{"compound": "(111) face of bare iridium", "system": "ordered monolayer of the alkyne C10H18 (R-C≡CH → RCC* + ½ H2, R = octyl), areal density 5.24 nm⁻², 1-molecule supercell", "method": "BEEF-vdW on rev-vdW-DF2 geometries", "remark": "not checked against measurements", "work function Φ of the uncoated substrate [eV]": 5.72}